Computed values

We ran AMSET in r2SCAN with spin-orbit coupling on Bi₂OS₂ [P4/nmm] (temperature: 300, carriers: electrons, doping: 19) and found that its Seebeck coefficient with 10¹⁹ electrons per cm³ at 300 K by AMSET is -249 μV/K.